Computed values

Formula & Symmetry & System & Functional & Remark & Result & experimental value \\
\hline
(211) MoLa$_{2}$O$_{5}$ surface & #87 & outermost layer 4 O, subsurface MoO, from the bulk band edges & r2SCAN+U & - & ionization potential (IP) 4.96 eV & - \\
Bi$_{3}$Ni & #62 & dilute-limit Al incorporation & r2SCAN+rVV10 & it replaces Bi & dissolution energy at saturation 1.51 eV; solute relaxation volume -3.0 Å³ per solute atom & - \\
(110) M-diniobium pentoxide surface & - & outermost layer 4 O, subsurface 3 O, from the bulk band edges & HSE06 & - & electron affinity (EA) 4.20 eV & Nb2O5 (phase not stated): electron affinity 4.25 eV \\
(11$\bar{2}$2) TiCaTeO$_{6}$ surface & #149 & outermost layer O, subsurface 2 O, from the bulk band edges & r2SCAN & - & ionization potential (IP) 7.84 eV & - \\